Calculated properties

Task: estimate the HSE06 ΔSCF on r2SCAN+rVV10 geometries result for a C atom (in C4H10AlO; bonded to H, O and 2 C) of reacted AlMe2(OiPr) (split into C4H10AlClO (with Cl from the slab, with no bond to the surface) and CH3 (on Si)) on chlorine-passivated Si(100)-2×1 surface with a single Cl on every dimer atom (adsorbed at an areal density of 0.85/nm²) (remark: not checked against measurements; other products may be lower).
Answer: E_B(C 1s) − E_B(C 1s of C bonded to H, O and 2 C in gaseous AlMe2(OiPr)) -0.73 eV

Q: What does DFT (r2SCAN) give for the full 60° dislocation in cubic silicon carbide (SiC) (space group F-43m, No. 216) (Burgers vector 1/2⟨110⟩, line along ⟨110⟩, glide plane (111), core structure: Si core: glide set, with a 5/7 ring and its core atoms paired along the line; C core: glide set, with a 5/7 ring and a single period, dipole array with cores 15 Å apart) (remark: the same calculation in HSE06 missed its lab check)?
A: The HOMO position above bulk E_v, both cores considered, bulk bandgap 1.72 eV is 0.94 eV and the lowest empty electronic level of the two cores, referenced to the bulk E_v (E_g,bulk = 1.72 eV) is 1.57 eV.

Task: estimate the r2SCAN+rVV10 result for MoOCl4 adsorbed on a full inhibitor layer of pyridine (bound by pyridine → C5H4N* + ½ H2; 4.6 per nm²) on bare Mo(110) (1.54 nm² cell) (remark: the adsorbed precursor is ionized, so this holds only at about one per cell).
Answer: closest approach of the molecule's Mo to any inhibitor H atom 3.03 Å, height of the precursor's Mo relative to the undisturbed layer's topmost non-H atom 1.8 Å and net molecular charge in the adsorbed state (Bader partitioning) -0.91 e

Q: What does HSE06 on r2SCAN geometries give for a Zn atom (bonded to 4 O; 3.64 Å from the defect) at interstitial H (charge -1; as a hydroxyl; nearest metals Zn at 2.3 Å, Zn at 2.5 Å, Zn at 2.6 Å, In at 2.7 Å and Ga at 3.3 Å) in amorphous InGaZnO4 (remark: such values missed their lab check; a learned potential made the glass; it may ionize in a larger cell; metals trap two of the electrons, and in HSE06 such forms are almost never as stable as charge +1)?
A: The ⁶⁷Zn C_Q is 17.2 MHz.